Simulation summary

| compound | symmetry | system | method | remark | result | experiment |
|---|---|---|---|---|---|---|
| WMo3S6Se2 | P-6m2, hexagonal | - | PET-OMat-S+D3(BJ) (machine-learned potential) | - | single-crystal elastic constant C44 15.15 GPa; VRH Poisson's ratio 0.240 | - |
| SrCaPd4As4 | C2/m | - | PBEsol | - | density of states N(E) averaged over approximately E_F ± 0.2 eV 0.381 states/eV per atom | - |
| PtAgSnSb (platinum silver tin antimonide) | Pmn2_1, orthorhombic | - | AM05 | - | density of states N(E) averaged over approximately E_F ± 0.2 eV 0.483 states/eV per atom | - |
| Mo2S2SeTe | P3m1, trigonal | - | revPBE | - | theoretical direct band gap 1.195 eV | - |
| Ca2SbNbO6 | P4/mmm, tetragonal | - | MACE-MPA-0 (machine-learned potential) | - | volume 14.1 Å³ per atom | - |
| Li8GeO6 | P6_3cm, hexagonal | - | PBEsol | - | hole conductivity effective mass (directional harmonic mean) 2.213 m₀ | - |
| HfZrSi2O8 | Pmm2, orthorhombic | P = 7.5 GPa | HSE03 | - | theoretical band gap 3.86 eV | - |
| 2H-NbS2 | - | P = 2 GPa | PBE | - | density of states N(E) averaged over approximately E_F ± 0.2 eV 0.854 states/eV per atom | - |
| WMo3S4Se4 | Cm, monoclinic | - | LDA | - | theoretical direct band gap 1.323 eV | - |
| SnSi7 (tin silicide) | P-43m, cubic | - | PBE | doubtful: the gap is so narrow that the bands may be inverted | conduction-band effective mass 0.24 m₀ | - |
| ScInN2 (scandium indium nitride) | P4/mmm, tetragonal | uniaxial ε_[110] = +1%, ε_⊥ = 0 | LDA | - | strain energy per atom 1.275 meV atom⁻¹; σ_uniaxial (tensile > 0) 3.421 GPa | - |
| BaSrTi2O6 (barium strontium titanium oxide) | I4mm, tetragonal | +1.5% shear, axes [001] and [100] | mBJ | - | conduction-band effective mass 1.09 m₀ | - |
| face-centered cubic Pt | - | - | r2SCAN | - | total DOS at the Fermi energy 1.914 states/eV per atom; average Fermi velocity 4.098 10⁵ m/s; shear modulus (VRH average) 55.31 GPa; polycrystalline Young's modulus (Hill) 155.4 GPa; single-crystal elastic constant C11 332.1 GPa; single-crystal elastic constant C12 242.3 GPa | shear modulus 64 GPa (fcc), Young's modulus 171 GPa (face-centered cubic), C11 347 GPa (cubic, single crystal, 298 K), C12 251 GPa (cubic, single crystal, 298 K) |
| GeSi2N4 | Pm | - | PET-OMat-S (machine-learned potential) | - | volume 11.3 Å³ per atom | - |
| zinc-blende ZnTe | - | biaxial ε_∥ = +1%, (111) plane | GW (G0W0@PBE) | - | theoretical band gap 1.81 eV | unstrained ZnTe (F-43m): band gap 2.26 eV (bulk) |
| Zn2TeSe | P-4m2 | +1% biaxial strain in the (100) plane | PBE | - | strain energy per atom 1.560 meV atom⁻¹; avg. in-plane stress (+ = tension) 0.939 GPa | - |
| MgScGaO4 (magnesium scandium gallium oxide) | R3m, rhombohedral | +1.5% axial strain in the [0001] direction | PBE | - | strain energy per atom 1.286 meV atom⁻¹; σ_uniaxial (tensile > 0) 2.481 GPa | - |
| YAl3N4 | C2/m | - | PBE | - | theoretical direct band gap 2.197 eV | - |
| RbSbF6 | R-3, rhombohedral | - | PBEsol | - | lowest zone-center optical phonon frequency (negative if imaginary) 62.72 1/cm | - |
| WSSe | P3m1 | - | optB88-vdW | doubtful: it includes the strain energy of another functional's geometry | formation energy -0.75 eV/atom | - |
| HfZr2Ti3N6 (hafnium zirconium titanium nitride) | Cm, monoclinic | - | MACE-MPA-0 (machine-learned potential) | - | volume 10.9 Å³ per atom | - |
| Y2ScInN4 (yttrium scandium indium nitride) | R3m, rhombohedral | +1.5% shear, axes [1-100] and [0001] | PBEsol | - | ⟨d_NN⟩ 2.327 Å; min. Sc–1NN distance 2.259 Å; longest Sc–X distance (X = first-shell neighbor) 2.346 Å | - |
| ZnGeN2 | R3m, rhombohedral | biaxially strained by +1.6% in the (0001) plane, cell otherwise fixed | PW91 | - | lowest zone-center optical phonon frequency (negative if imaginary) 117.1 1/cm | - |
| PbSn4Te5 (lead tin telluride) | I4/mmm, tetragonal | biaxial ε_∥ = +2%, (100) plane | r2SCAN | - | strain energy per atom 6.854 meV atom⁻¹; avg. in-plane stress (+ = tension) 1.622 GPa | - |